monoclinic HfO2 (space group P21/c), interstitial Rh, net spin 1 μB at charge +4 and 0 μB at charge +3
functional: hybrid DFT (HSE06)
remark: an unsure charge correction; such values missed their lab check
reorganization energy in charge state +4, from the optimized geometry of charge state +3: 0.77 eV
Huang–Rhys factor for lattice relaxation after the charge-state change +3 → +4, evaluated in charge state +4: 17
effective phonon energy ħΩ in charge state +4, along the +4/+3 configuration coordinate: 37 meV
reorganization energy in charge state +3, from the optimized geometry of charge state +4: 0.82 eV
Huang–Rhys factor for lattice relaxation after the charge-state change +4 → +3, evaluated in charge state +3: 18
effective phonon energy ħΩ in charge state +3, along the +4/+3 configuration coordinate: 37 meV

c-elemental silicon, vacancy next to substitutional N, total magnetic moment 0 μB for q = +1 and 1 μB for q = 0
functional: DFT (r2SCAN)
remark: such values missed their lab check
reorganization energy in charge state +1, from the optimized geometry of charge state 0: 0.12 eV
Huang–Rhys factor for lattice relaxation after the charge-state change 0 → +1, evaluated in charge state +1: 10
effective phonon energy ħΩ in charge state +1, along the +1/0 configuration coordinate: 12 meV
reorganization energy in charge state 0, from the optimized geometry of charge state +1: 0.17 eV
Huang–Rhys factor for lattice relaxation after the charge-state change +1 → 0, evaluated in charge state 0: 13
effective phonon energy ħΩ in charge state 0, along the +1/0 configuration coordinate: 13 meV

beta-trisilicon tetranitride (space group P63/m, no. 176), interstitial Rh atom, total magnetic moment 0 μB for q = -1 and 1 μB for q = -2
functional: HISS
remark: one charge is never the lowest (negative U); from an extrapolated curve; such values missed their lab check
reorganization energy in charge state -2, from the optimized geometry of charge state -1: 1.08 eV
Huang–Rhys factor for lattice relaxation after the charge-state change -1 → -2, evaluated in charge state -2: 26

α-quartz SiO2 (space group P3221), F on O's site, net spin 0 μB at charge +1 and 1 μB at charge 0
functional: hybrid DFT (HSE06)
remark: one charge is never the lowest (negative U); such values missed their lab check
reorganization energy in charge state +1, from the optimized geometry of charge state 0: 3.22 eV

wurtzite gallium mononitride, K incorporated on the Ga sublattice, total magnetic moment 1 μB for q = -1 and 0 μB for q = -2
functional: HISS
remark: such values missed their lab check
reorganization energy in charge state -1, from the optimized geometry of charge state -2: 0.75 eV
Huang–Rhys factor for lattice relaxation after the charge-state change -2 → -1, evaluated in charge state -1: 20
effective phonon energy ħΩ in charge state -1, along the -1/-2 configuration coordinate: 32 meV
reorganization energy in charge state -2, from the optimized geometry of charge state -1: 0.79 eV
Huang–Rhys factor for lattice relaxation after the charge-state change -1 → -2, evaluated in charge state -2: 20
effective phonon energy ħΩ in charge state -2, along the -1/-2 configuration coordinate: 35 meV

4H-carborundum, missing C atom next to Ti incorporated on the Si sublattice, hk configuration, C(h) and Si(k) sites, total magnetic moment 1 μ_B for q = +1 and 0 μ_B for q = 0
functional: hybrid DFT (HSE06)
remark: the spin is unsure; such values missed their lab check
reorganization energy in charge state +1, from the optimized geometry of charge state 0: 0.46 eV
Huang–Rhys factor for lattice relaxation after the charge-state change 0 → +1, evaluated in charge state +1: 9.6
effective phonon energy ħΩ in charge state +1, along the +1/0 configuration coordinate: 42 meV
reorganization energy in charge state 0, from the optimized geometry of charge state +1: 0.46 eV
Huang–Rhys factor for lattice relaxation after the charge-state change +1 → 0, evaluated in charge state 0: 9.0
effective phonon energy ħΩ in charge state 0, along the +1/0 configuration coordinate: 44 meV